Calculated properties

Within WC, a (10-10)-oriented film of SrIn₂ (with a thickness of about 9 Å) is found to have a WF of 4.25 eV. Within LDA, substitutional Al on the Mo site in 2H-molybdenum disulfide (site fraction 1/8) (remark: doubtful: it includes the strain energy of another functional's geometry) is found to have a substitution energy E_sub of 3.38 eV. The (11-20) surface of trigonal MnFe₂Co (No. 156) (7.3 Å thick film) was studied in PBE (remark: doubtful), where its electronic density of states near the Fermi level (within about 0.2 eV) equals 2.070 states/eV per atom. The (001) surface of orthorhombic MnNi₂Ge₂ (No. 63) (9.6 Å thick film) was studied in r2SCAN (remark: doubtful), where its electronic density of states near the Fermi level (within about 0.2 eV) equals 1.282 states/eV per atom. An isolated sheet of monoclinic Hf₃ZrSSe₇ (No. 8) (layer number N = 1) was studied in PBE+D3(BJ), where its cleavage energy Ecl equals 0.43 J/m2. Within optB88-vdW, the (010) surface of monoclinic Si₂GeC (No. 8) (6.9 Å thick film) is found to have an ionization energy of 4.42 eV. Within LDA, the (110) surface of rock salt strontium selenide (15.4 Å thick film) (remark: doubtful: it includes the strain energy of another functional's geometry) is found to have a γ_surf of 0.88 J/m2. Within r2SCAN, orthorhombic Au₂Ag₇In₃ (No. 38) (remark: doubtful: it includes the strain energy of another functional's geometry) is found to have a formation enthalpy of 0.00 eV atom⁻¹. monoclinic LiZnPTe₂Se₂ (No. 5) was studied in PET-OMAD-S (machine-learned potential), where its highest Γ-point phonon frequency of the simulation cell equals 403.8 cm^-1 and its ΔH_mix relative to LiZnPTe₄ (I-4) and LiZnPSe₄ (I-4) equals 2.273 meV/atom. Within PBE+D3(BJ), a sheet of Hf3Zr2S10 (C2/m) (2 layers) is found to have a cleavage energy Ecl of 0.43 J/m2. hexagonal WTiSi₂ (No. 187) was studied in PET-OMAD-S (machine-learned potential), where its Voigt–Reuss–Hill shear modulus equals 72.58 GPa, its VRH-averaged elastic modulus E equals 191.3 GPa, its C11 equals 201.4 GPa, its C12 equals 136.4 GPa, its C13 equals 160.3 GPa and its C33 equals 313.5 GPa. Within LDA, substitutional Br on the Se site (site 2 of 3) in monoclinic Cd₄Se₃Te (No. 8) (site fraction 1/12) (remark: doubtful: it includes the strain energy of another functional's geometry) is found to have a substitution energy E_sub of 0.21 eV. Within PBEsol+D3, a neutral Ga-on-Se antisite defect (site 1 of 2) in 3R-gallium selenide (28-atom supercell at +2% (0001) epitaxial strain) is found to have a net μ_spin per cell of 0.992 Bohr magnetons and a largest atomic spin magnetic moment of 0.222 Bohr magnetons. Within HSE06, a neutral vacant N site in cubic germanium nitride (Ge₃N₄) (No. 220) (28-atom supercell) is found to have a calculated largest spacing between adjacent energy levels near the Fermi level of 1.879 eV and a calculated energy separation between the highest filled and lowest empty states of 0.000 eV. Within MS2, an isolated sheet of Tl₄HF₃ (remark: doubtful) is found to have an EA of 2.58 eV. The (100) surface of orthorhombic ZrGe₂SiO₈ (No. 65) (9.3 Å thick film) was studied in HSE06@PBE, where its EA equals 5.39 eV.